Simulation summary

When trigonal Li2Ti7Nb6O30 (P3) (-4.5% uniaxial strain along [1-100]) is calculated with PBEsol (remark: doubtful: the cell isn't fully relaxed), the hole effective mass (harmonic mean over directions) is 2.544 m0, the E(ε) − E(0) is 11.62 meV/atom and the uniaxial normal stress (compression negative) is -7.131 GPa.